Simulation summary

When the Ca-O pair (Ca_Al–O_N) in w-AlN (charge +1, spin 1/2, about C1 symmetry, nucleus: Al with 4 N at 1.86 to 1.94 Å, 1.94 Å from the atom with the most spin) is calculated with hybrid DFT (HSE06) (remark: the isotropic part lacks core polarization), the ²⁷Al principal hyperfine constant Aii (smallest in magnitude) is -19.7 MHz, the principal ²⁷Al hyperfine coupling of second-largest magnitude is -22.4 MHz and the principal ²⁷Al hyperfine coupling of largest magnitude is -23.3 MHz.